Simulation summary

Within r2SCAN+D3(BJ)-ATM, In3GaAlP5 [No. 8] is found to have an average electron effective mass of 0.12 mₑ. TlSe-type InGaSe2 [No. 140] was studied in DFT (r2SCAN), where its electronic density of states near the Fermi level (within about 0.4 eV) equals 0.121 states/eV per atom. HfNbRh6 [No. 123] was studied in BEEF-vdW, where its volume equals 15.2 A^3/atom. Within hybrid DFT (HSE06), Ba2AlTaO6 [No. 225] is found to have a calculated bandgap of 5.19 eV.